Calculated properties

At the HSE06 level, YZnAsO (R-3m) shows a HSE06 Fermi surface complexity factor for electrons of 1.1, an effective mass m* of electrons along the axis of smallest mass from the HSE06 hybrid functional of 0.27 m₀, a largest principal electron effective mass (HSE06) of 0.50 m₀, a HSE06 minimum direct CB1–CB2 splitting near the CBM of 0.69 eV, an assured electron complexity factor (HSE06) of 1 and an assured HSE06 electron DOS effective mass of 0.38 m₀.
According to strained cells' levels (r2SCAN, without spin-orbit coupling), Cd2GeTe4 (I-4) (temperature: 600, bands: hse06, carriers: electrons, doping: 19) has a deformation potential Ξ of the conduction band of 2.9 eV.
According to r2SCAN, LiAl3 (R-3m) has an enthalpy of formation of -0.02 eV per atom.
According to r2SCAN, RuSi (P-6m2) (without spin polarization) has an enthalpy of formation of -0.51 eV per atom. Measurements on RuSi (phase not stated) find a formation enthalpy of -67 kJ/mol (298 K).
At the r2SCANh level, Na<sub>5</sub>Cu<sub>3</sub>Ti<sub>4</sub>O<sub>12</sub> (C2/m) shows a calculated direct band gap of 2.47 eV, a D<sub>calc</sub> of 4.23 g cm⁻³ and an energy relative to competing phases of 13 meV atom⁻¹.
At the r2SCAN level, MgAlF5 (Immm) shows a D<sub>calc</sub> of 3.07 g cm⁻³, an energy relative to competing phases of 46 meV atom⁻¹ and a cohesive energy of the solid of 5.19 eV per atom.
According to r2SCAN, Mg16Cr3S19 (R3) (remark: the magnetic order is undecided) has a net spin moment of 0.32 μ_B/atom.
At the r2SCAN level, AgCuRh2O4 (R-3m) shows a shear modulus G of 42 GPa and an elastic modulus of 118 GPa.
According to r2SCAN, a (211)-oriented surface of PtBe<sub>2</sub> (I4/mmm) has an E<sub>vac</sub> − E<sub>F</sub> of 4.94 eV.
According to r2SCAN+rVV10, Si<sub>2</sub>TeS<sub>3</sub> (P2<sub>1</sub>) has a D<sub>calc</sub> of 2.96 g cm⁻³, an energy relative to competing phases of 24 meV atom⁻¹ and a cohesive energy of the solid of 4.12 eV per atom.
At the r2SCAN level, LaMgTaO<sub>5</sub> (P4/nmm) shows a shear modulus G of 45 GPa and an elastic modulus of 119 GPa.
At the r2SCAN+rVV10 level, GeAs<sub>2</sub>Te<sub>2</sub> (R-3m) shows a net spin moment of 0.00 μ_B/atom.